Calculated properties

Compound & Symmetry & Method & Remark & Energy of mixing from Lu2Ge2O7 and Y2Ge2O7 in the C2/m structure [meV/atom] \\
\hline
YLuGe2O7 & C2, No. 5 & LDA & doubtful: it includes the strain energy of another functional's geometry & -3.329 \\